DFT results

With LAK on r2SCAN geometries, we obtain for a Ga atom (bonded to 4 O at 1.82 to 1.88 Å) in amorphous Ga-Zn oxide (Ga:Zn = 1:2) (defect-free, quenched sample 3) (remark: such values missed their lab check; a learned potential made the glass; the sign means little, as η is near 1) a quadrupole coupling C_Q of ⁷¹Ga of -15.4 MHz.

With ωB97X-D3(BJ), we obtain for the first-order saddle point along the gas-phase abstraction path from Ta(CH₃)₃Cl₂ + CF₃ to Ta(CH₂)(CH₃)₂Cl₂ + CHF₃ (on the doublet potential energy surface) a C-H distance (breaking bond) of 1.29 Å, a C-H Mayer bond order (breaking bond) of 0.60, a C-H distance (forming bond) of 1.41 Å and a C-H Mayer bond order (forming bond) of 0.43.

With r2SCAN-D4/SMD//B3LYP-D4 with no outer waters, we obtain for the reaction [Hf(C₅H₇O₂)(OH)₃(H₂O)] + C₅H₈O₂ ⇌ [Hf(C₅H₇O₂)₂(OH)₂(H₂O)] + H₂O in aqueous solution (ligand, in any protonation state: acetylacetonate) (remark: not checked against measurements, and ωB97M-V/SMD's mean absolute error on binding constants is 9.3 log units) a log10 of the equilibrium constant at 25 °C of 5.2.

With r2SCAN+rVV10 + harmonic transition-state theory, we obtain for an undercoordinated O with one Al neighbor near the interface of amorphous Al₂O₃ on monolayer MoS₂ (0.9 Å into the amorphous Al2O3 from interface 2, total charge 0, reaction: O-H + H′2 → O-H′ + HH′) (remark: one path at one site in one model; only H's modes are counted; no tunnelling; not checked against measurements) a kinetic isotope effect on the forward rate, hydrogen over deuterium (at 125 °C) of 1.0, a kinetic isotope effect on the forward rate, hydrogen over deuterium (at 400 °C) of 1.4, a kinetic isotope effect on the reverse rate, hydrogen over deuterium (at 125 °C) of 1.0 and a kinetic isotope effect on the reverse rate, hydrogen over deuterium (at 400 °C) of 1.4.